| Formula | Space group | Theory | Remark | Result |
|---|---|---|---|---|
| rhombohedral elemental antimony | - | DFT (LDA) | doubtful: it includes the strain energy of another functional's geometry | energy relative to the Pm-3m phase -30.98 meV/atom |
| rhombohedral LuAgSeTe | R3m, No. 160 | RPBE | - | conduction-band effective mass 0.38 m_e |
| monoclinic SnMgO2 | Pm, No. 6 | DFT (PBE) | - | conduction-band effective mass 0.66 m_e |
| cubic lanthanum cobaltate | - | PW91 | - | average DOS within approximately ±0.2 eV of the Fermi level 0.830 states/eV per atom; spin polarisation in the vicinity of the Fermi level -79.21 % |